{"compound": "NbHfN₂", "space_group": "P4/mmm, No. 123", "method": "RPBE", "electronic density of states near the Fermi level (within about 0.2 eV) [states/eV per atom]": 0.447, "mean carrier speed at the Fermi energy [10⁵ m/s]": 8.301}
{"compound": "Al₈NiCuMo₂", "space_group": "P4/mmm, No. 123", "method": "DFT-PBEsol", "a-axis lattice constant [angstrom]": 6.105, "c lattice constant [angstrom]": 5.525, "mass density [g/cm3]": 4.274, "mean nearest-neighbour (NN) spacing [angstrom]": 2.540}
{"compound": "AlInCu₂O₄", "space_group": "C2/m, No. 12", "system": "(010) plane strained biaxially by -1%", "method": "DFT-PBEsol", "electron band mass [mₑ]": 0.55}
{"compound": "Hg₆SeS₂Te₃", "space_group": "P31m, No. 157", "method": "Stillinger-Weber (force field)", "frequency of the lowest Γ-point optical mode (negative values denote imaginary frequencies) [cm⁻¹]": 43.65}
{"compound": "ZnCo", "space_group": "P6/mmm, No. 191", "system": "ferromagnetic (0001) sheets with alternating magnetization", "method": "DFT-PBE", "electronic density of states near the Fermi level (within about 0.4 eV) [states/eV per atom]": 0.832, "maximum local spin moment [μ_B]": 1.391, "ΔE vs. the FM-initialized calculation [meV per Co atom]": 11.75}
{"compound": "Ba8Pb2AsP", "space_group": "Amm2", "method": "rSCAN", "remark": "doubtful: it includes the strain energy of another functional's geometry", "E_f [eV/atom]": -0.72}
{"compound": "MnNiCl4", "space_group": "P4/nbm", "method": "vdW-DF2", "volume [A^3/atom]": 21.5}
{"compound": "AlRh₂Ir", "space_group": "P4/mmm, No. 123", "method": "DFT-PBEsol", "frequency of the lowest Γ-point optical mode (negative values denote imaginary frequencies) [cm⁻¹]": 123.4}